First-principles data

1. delafossite CuAlO2 (R-3m): r2SCANh heat of formation -2.33 eV per atom
2. As1 Cl5 (Pmmn): rev-vdW-DF2 heat of formation -0.58 eV per atom
3. Cs1 Cu1 Na1 Sb1 (Pbcm): r²SCAN heat of formation -0.35 eV per atom
4. Ge2 Mn1 Sr1 (I-4m2): r²SCAN heat of formation -0.50 eV per atom
5. In1 Sc2 Zr6 (P-6m2): r²SCAN heat of formation -0.08 eV per atom
6. Br1 Ca1 I1 (I4/m): r²SCAN heat of formation -2.08 eV per atom
7. Gd1 P2 Rh2 (P4/nmm): r²SCAN heat of formation -1.18 eV per atom
8. ordered Ga0.5Al1.5O3 (R3): r²SCAN heat of formation -2.99 eV per atom
9. Ba3Sr2Fe3O10(O2) (P4/mmm): r2SCAN+U heat of formation -2.28 eV per atom
10. Rb2RuSF4 (P4/mmm): r2SCAN+rVV10 heat of formation -2.07 eV per atom
11. Cr2 F12 K4 Sc1 (Imma): r2SCAN+U heat of formation -3.29 eV per atom
12. Cs3AsBr3Cl3 (R3c): r2SCAN+rVV10 heat of formation -1.60 eV per atom